First-principles data

crystal  symmetry  case  theory  share of the heat-carrying phonons' scattering that is by four-phonon collisions at 600 K by the Boltzmann equation in r2SCAN+U [%]  free path beyond which half of the heat is carried at 600 K by the Boltzmann equation in r2SCAN+U [nm]
LaCr3O6  Pnma  temperature: 600  r2SCAN+U  4.2  27.6
BaCr2Si2O7  Pnma  temperature: 600  r2SCAN+U  19.8  5.8